First-principles data

Formula & Symmetry & Case & Functional & Result \\
\hline
Ga$_3$NP$_2$ & Imm2 & selenium atom occupying a phosphorus lattice site, 1 in 10 & DFT-HSE06 & theoretical largest E$_g$ near the Fermi energy 1.052 eV; theoretical gap between the highest occupied and lowest unoccupied levels 0.000 eV \\
Zn$_6$RhY$_2$ & P$\bar{3}$m1 & (11$\bar{2}$0) face, 5.6 Å film & DFT-r2SCAN & theoretical E$_g$ 0.00 eV \\
Rb2NaNiF6 & Fm-3m & Co substituting for Ni, 1 in 4 & DFT-r2SCAN & length of lattice vector a 8.383 Å; average distance from the impurity site to the 6 nearest atoms 1.896 Å; change in cell volume per atom 0.519 % \\
Al$_2$WNb$_3$C$_2$ & P3m1 & silicon atom occupying a carbon lattice site (next to 6 Nb), 1 in 8 & DFT-PBEsol & energy of substitution 3.49 eV \\